DFT results

- cubic TaFe4Sn [#216]: r²SCAN reflectance (450 nm) 52 %, reflectance (550 nm) 58 %, reflectance (633 nm) 56 %, reflectance (650 nm) 55 %
- Na2S2O6·2H2O [Pnma]: r2SCAN shifted to the HSE06 gap refractive index at long wavelengths 1.55, electronic permittivity 2.42, refractive index at 589 nm 1.57, birefringence at long wavelengths 0.019, birefringence at 589 nm 0.019, Abbe number 59 [lab value: refractive index 1.482]